| Compound | System | Method | Remark | Result |
|---|---|---|---|---|
| a-Si₂N₂O | reaction Si-N + CH3OH → Si-OCH3 + H-N of one molecule with one Si-N bond, for one typical Si–N bond of length 1.75 Å, Si bound to 1 O and 3 N, departing N bound to 3 Si, Si–N–Si angles of 87° and 134° to this bond | PBE0-D3(BJ) on r2SCAN+rVV10 geometries | a learned potential made the glass; the attacked bond doesn't fully break | calculated gap of the cell at Γ (at the transition state) 5.95 eV; calculated gap of the cell at Γ (in the product) 5.80 eV |
| silver at the coincidence-lattice interface of molybdenum (110) with the oxygen-terminated (0001) face of α-quartz SiO₂ | 1.19 nm² of interface per solute atom, surface cell ratio 17:6, relative rotation 4.7°, residual SiO₂ strain -0.9% / -4.3% | r²SCAN | not checked against measurements; an idealized interface, with no sites tried inside the SiO2; the partner has distorted; the conductor would break within itself first; the fracture surfaces are metastable; the bare oxygen-rich face may have a lower form | free-surface segregation energy from a substitutional site in bulk Mo (negative if bound) (solute on the Mo fracture surface) -3.21 eV |
| elementary step Zn(C₂H₅)(acac)* ⟶ C₂H₅* + Zn(acac)* on a Co(0001) slab | acac: acetylacetonate | r2SCAN+rVV10//rev-vdW-DF2 | the same calculation in rev-vdW-DF2 missed its lab check; a bond is so stretched that an adsorbate may be little more than its pieces | activation barrier from the adsorbed reactant 0.07 eV |
| a-GaZnO (Ga:Zn = 1:1) | Zn atom (bonded to 4 O; 3.65 Å from the defect) (the lower in coupling of 2 such) at interstitial H (charge +1; as a hydroxyl; nearest metals Ga at 2.4 Å, Zn at 2.4 Å, Ga at 3.0 Å, Zn at 3.1 Å and Zn at 3.5 Å) | HSE06 on r2SCAN geometries | such values missed their lab check; a learned potential made the glass | quadrupole coupling C_Q of ⁶⁷Zn -32.8 MHz |
| a bilayer of α-In2Se3-type In2Te3 (fourfold side down) on α-In2Se3-type In2Te3 (fourfold side up) in AcBbA CbBaC stacking | sites lettered from the bottom, anions in capitals | r2SCAN+rVV10 | not checked against measurements | energy relative to AcBbA BaAcB stacking -4.60 meV per unit cell; interlayer spacing between the facing atomic planes 3.334 Å; interlayer shear mode of rigid layers 11.1 cm-1; interlayer breathing mode of rigid layers 16.8 cm-1 |
| unsupported 5-cation-layer Hf₀.₅Zr₀.₅O₂ (111) slab cleaved from the centrosymmetric orthorhombic Pbcn phase | (hkl) in the 4.9 × 5.7 × 5.2 Å cell setting, Hf/Zr ordered in alternate planes, in-plane εxx = εyy = -1.5%, no adsorbates | r2SCAN+rVV10 | not checked against measurements | in-plane stress along the cell's 7.08 Å edge (of the equally strained bulk crystal, positive if tensile) -4.90 GPa; in-plane stress perpendicular to the cell's 7.08 Å edge (of the equally strained bulk crystal, positive if tensile) -3.07 GPa; in-plane shear stress magnitude along the cell's 7.08 Å edge (of the equally strained bulk crystal) 1.21 GPa |
| amorphous Ga-Zn oxide (Ga:Zn = 1:5) | Zn atom (bonded to 4 O at 1.90 to 2.07 Å) (the higher in coupling of 2 such), defect-free, quenched sample 5 | LAK on r2SCAN geometries | such values missed their lab check; a learned potential made the glass | quadrupole coupling C_Q of ⁶⁷Zn 26.5 MHz |
| reaction Ir(C2H4)2(acac)* → Ir(C2H4)2* + acac* on Ir(211) precovered with 7.7 O per nm² | 1.82 nm² cell, acac: acetylacetonate | harmonic transition-state theory on r2SCAN+rVV10//rev-vdW-DF2 | the same calculation in rev-vdW-DF2 missed its lab check on clean surfaces' barriers; the barrier may be too high, as the path starts above the reactants' lowest state; only an estimate, as no saddle converged; may be too fast, as any rise to the separated fragments isn't counted | log10 of the forward rate constant in s⁻¹ (200 °C) -2.1; log10 of the forward rate constant in s⁻¹ (300 °C) 0.5; log10 of the forward rate constant in s⁻¹ (400 °C) 2.4; log10 of the reaction probability per collision from the gas (300 °C, if the layer doesn't block it) 0.0 |
| fluorinated anatase-phase TiO₂(001) with 4.7 nm⁻² terminal F, after adsorbing 1.6 nm⁻² of HF | surface area of 1.28 nm² per cell | HSE06//r2SCAN+rVV10 | a rebuilt layer, which a real surface needn't reach | shift of the vacuum level from the unmodified surface (against the potential deep in the slab) -0.55 eV |
| decomposition of surface-bound RuCl₂(CO)₃ to surface-bound RuCl(CO)₃ and Cl on Ru(0001) already carrying 3.9 Cl adatoms per nm² | in-plane cell area 1.02 nm² | harmonic transition-state theory on RPBE//rev-vdW-DF2 | the layer rearranges into a higher form than its reference, and a lower one may exist; may be too fast, as any rise to the separated fragments isn't counted | log10 of the forward rate constant in s⁻¹ (200 °C) 9.1; log10 of the forward rate constant in s⁻¹ (300 °C) 9.6; log10 of the forward rate constant in s⁻¹ (400 °C) 10.0 |
| Ga vacancy decorated with H near the interface of an Al₂O₃ overlayer on GaN(0001) | d = 3.4 Å into GaN, interface 1: Ga-polar GaN(0001)/Al₂O₃ | HSE | one site in one model; the defect moves or rebonds away from this site; this method missed its lab check | isotropic N-14 hyperfine coupling of the atom with the most spin (charge state +5) 91.3 MHz |
| fragmentation of an isolated FeF₂(CO)₂ molecule into FeF₂(CO)⁻ and CO upon electron attachment | - | CCSD(T)//ωB97X-D3(BJ) | not checked against measurements | thermochemical threshold energy at 0 K -1.14 eV |